DFT results

gas-phase bond fission of LaBr3 yielding LaBr2 + Br
functional: CCSD(T)//ωB97X-D3(BJ)
remark: not checked against measurements
bond dissociation energy at 0 K: 4.65 eV

gaseous P(SiH3)3, name: tris(silyl)phosphine
functional: PBE0-D3(BJ)//ωB97X-D3(BJ)
remark: not checked against measurements
vertical ionization energy: 9.29 eV
adiabatic ionization energy: 8.12 eV

monoclinic HfO2 [P21/c], interstitial F next to interstitial H, net spin 0 μB at charge 0 and 1 μB at charge -1
functional: DD-r²SCAN
remark: one charge is never the lowest (negative U)
transition level above valence band (0/-1): 6.10 eV
transition level below conduction band (0/-1): 0.48 eV

amorphous indium gallium zinc oxide with an atomic ratio of In:Ga:Zn = 1:3:2, O atom (bonded to 1 Ga and 2 Zn; 1.62 Å from the defect) at interstitial H (charge +1; as a hydroxyl; nearest metals Ga at 2.5 Å, Zn at 2.6 Å, Zn at 2.6 Å, Zn at 2.7 Å and Zn at 2.7 Å)
functional: r²SCAN
remark: not checked against measurements; a learned potential made the glass; without the cell's charged background, about 0.2 eV higher per unit of positive charge; with the core hole its sign may differ
initial-state O 1s binding-energy shift (relative to its element's mean in the defect-free film): 0.03 eV
initial-state O 1s binding-energy shift (relative to the same atom without the defect): 0.40 eV